Within r²SCAN+rVV10, the reaction O-SiH(NMe2)2* + OH → O-Si(NMe2)2(OH)* + H (ligand's substitution by a radical; following O-H* + SiH(NMe2)3 → O-SiH(NMe2)2* + HNMe2; the grafted Si is bonded to one O of the surface) on silanol-terminated SiO₂(101) in the α-cristobalite structure, αOH = 4.9 OH/nm² (single silanols only) (1.63 nm² cell) is found to have a d(Si–O) at the TS (bond formed) of 1.64 Å, a transition-state interatomic distance of the Si–H bond broken in the reaction of 1.97 Å and a lower limit of the transition-state imaginary frequency of 149 cm-1.